Q: What does r²SCAN with spin-orbit coupling give for In<sub>3</sub>As<sub>2</sub>P (space group P3m1, trigonal)?
A: The coefficient of the k-linear term in the conduction-band-edge spin splitting calculated with r2SCAN is 0.01 eV Å, the Rashba character of the spin texture around the conduction band minimum in r²SCAN is 0.00 % and the valence-band-edge valley splitting calculated with r²SCAN is 0.000 meV.